Cu4O3 [I41/amd, no. 141]
functional: r2SCAN+U
net magnetization: 0.00 μB/atom